With DFT (r2SCAN), we obtain for neutral vanadium on the platinum site (site 1 of 5) in Pt14VTa (P4/mmm) (periodic cell with 32 atoms) an average outward relaxation of the first-neighbor shell around the defect of -0.053 Å and a largest atomic shift in the host crystal of 0.060 Å.
Calculations on a (100) slab of Ni6GeTe2 (I4mm) (slab thickness = 5.5 Å) with HSEsol yield an average DOS within approximately ±0.2 eV of the Fermi level of 0.463 states/eV per atom.
Calculations on the (010) surface of In3GaP3Sb (Amm2) (12.5 Å film) with HISS yield an ionization energy of 5.0 eV.
With DFT (PBEsol), we obtain for a (010) slab of Ag5IrSc6 (Cmmm) (slab thickness = 21.4 Å) an average DOS within approximately ±0.2 eV of the Fermi level of 0.839 states/eV per atom.